Calculated properties

C10H18O4S2 [P21/c] | r2SCAN+rVV10 shifted to the HSE06 gap | refractive index at 10° from [001] at a wavelength of 589 nm 1.61 | index of refraction along b at a wavelength of 589 nm 1.65 | index of refraction at 589 nm along a principal axis tilted 38° from a 1.72
orthorhombic BaP [Pbca, No. 61] | r2SCAN+rVV10 shifted to the HSE06 gap | index of refraction along a at a wavelength of 589 nm 3.64 | index of refraction along b at a wavelength of 589 nm 3.55 | refractive index n$_c$ at 589 nm 3.80
rhombohedral Sr$_4$CoRe$_2$O$_{12}$ [R$\bar{3}$m, No. 166] | r2SCAN+U shifted to the HSE06 gap | ordinary refractive index at 589 nm 2.65 | refractive index n$_c$ at 589 nm 2.61
monoclinic C$_4$H$_6$NiS$_6$ [P2$_1$/c, No. 14] | r2SCAN+rVV10 shifted to the HSE06 gap | refractive index nearly perpendicular to (100) at a wavelength of 589 nm 2.03 | index of refraction along b at a wavelength of 589 nm 2.50 | refractive index at 5° from [001] at a wavelength of 589 nm 3.19
triclinic C$_{18}$H$_{12}$CuN$_6$S$_4$ [P$\bar{1}$, No. 2] | r2SCAN+rVV10 shifted to the HSE06 gap | index of refraction at 589 nm along a principal axis tilted 35° from a 1.64 | refractive index at 589 nm in a direction 55° from the b axis 1.99 | refractive index at 19° from [001] at a wavelength of 589 nm 2.33
monoclinic SrPb(CN$_2$)Cl$_2$ [Cm, No. 8] | r2SCAN shifted to the HSE06 gap | refractive index at 21° from [001] at a wavelength of 589 nm 1.91 | index of refraction along b at a wavelength of 589 nm 1.93 | index of refraction at 589 nm along a principal axis tilted 13° from a 2.27
sumanene (C$_{21}$H$_{12}$) | r2SCAN+rVV10 shifted to the HSE06 gap | ordinary refractive index at 589 nm 2.31 | refractive index n$_c$ at 589 nm 1.75
monoclinic C$_{13}$H$_{18}$BrClO$_3$ [P2$_1$, No. 4] | r2SCAN+rVV10 shifted to the HSE06 gap | refractive index at 35° from [001] at a wavelength of 589 nm 1.63 | index of refraction at 589 nm along a principal axis tilted 35° from a 1.70 | index of refraction along b at a wavelength of 589 nm 1.73
C12H14O6 [P21/c] | r2SCAN+rVV10 shifted to the HSE06 gap | refractive index nearly perpendicular to (100) at a wavelength of 589 nm 1.63 | index of refraction along b at a wavelength of 589 nm 1.83 | refractive index at 4° from [001] at a wavelength of 589 nm 1.97
triclinic Sr$_3$Ge$_2$B$_6$O$_{16}$ [P$\bar{1}$, No. 2] | r2SCAN shifted to the HSE06 gap | refractive index at 589 nm in a direction 11° from the b axis 1.68 | refractive index at 30° from [001] at a wavelength of 589 nm 1.70 | index of refraction at 589 nm along a principal axis tilted 19° from a 1.70
triclinic C$_{20}$H$_{28}$N$_4$NiO$_{14}$ [P$\bar{1}$, No. 2] | r2SCAN+rVV10 shifted to the HSE06 gap | index of refraction at 589 nm along a principal axis tilted 23° from a 1.54 | refractive index at 10° from [001] at a wavelength of 589 nm 1.78 | refractive index at 589 nm in a direction 38° from the b axis 1.90
trigonal MgBe$_2$As$_2$ [P$\bar{3}$m1, No. 164] | r2SCAN shifted to the HSE06 gap | ordinary refractive index at 589 nm 3.29 | refractive index n$_c$ at 589 nm 3.38